Calculated properties

With r2SCAN, we obtain for KTiIO6 in P312 a net magnetic moment of 0.00 μB per atom.